Simulation summary

We ran r2SCAN meta-GGA on a (10-12) slab of Al4 La1 Mg1 in #191 and found that its surface energy γ is 1.00 J m-2.
We ran r²SCAN+rVV10 on the (02-21) surface of Bi2InO6 in P321 and found that its surface energy γ is 1.02 J m-2.
When the (100) surface of MgGa2SnAs4 in I-4 is calculated with r2SCAN meta-GGA, the surface energy γ is 0.77 J m-2.
When a (104) slab of Ni2 Si2 Y1 in #139 (spin polarisation off) is calculated with r2SCAN meta-GGA, the surface energy γ is 1.72 J m-2.
When a (10-11) slab of Be2 Hf1 in #191 is calculated with r²SCAN+rVV10, the surface energy γ is 2.29 J m-2.
When a (10-1) slab of B4 Cs2 O9 Si1 in #5 is calculated with r2SCAN meta-GGA, the surface energy γ is 0.72 J m-2.
We ran r²SCAN+rVV10 on a (120) slab of α-Ti2Se and found that its surface energy γ is 1.76 J m-2.
When a (12-32) slab of As12 Sn3 Sr14 in #146 is calculated with r2SCAN meta-GGA (remark: may be polar), the surface energy γ is 0.71 J m-2.
We ran r2SCAN meta-GGA on the (108) surface of AgAsO2 in Pbca and found that its surface energy γ is 0.14 J m-2.
When a (10-13) slab of Au1 Sc1 Si1 in #187 is calculated with r2SCAN meta-GGA, the surface energy γ is 1.47 J m-2.
We ran r2SCAN meta-GGA on a (001) slab of B2 O5 Sr1 Zn1 in #5 and found that its surface energy γ is 0.67 J m-2.
When a (011) slab of Ru1 Sb1 in #62 is calculated with DFT (PBEsol), the surface energy γ is 1.45 J m-2.
When the (111) surface of Mo3Zn2N in P4132 is calculated with r²SCAN+rVV10, the surface energy γ is 2.60 J m-2.
We ran r2SCAN meta-GGA on a (210) slab of L21 Co2CrAl and found that its surface energy γ is 2.68 J m-2.
When a (110) slab of Ga1 Si3 Ti2 in #38 is calculated with r2SCAN meta-GGA, the surface energy γ is 1.77 J m-2.
We ran r2SCAN meta-GGA on the (331) surface of Heusler LiNi2Ge in Fm-3m (no spin) and found that its surface energy γ is 1.26 J m-2.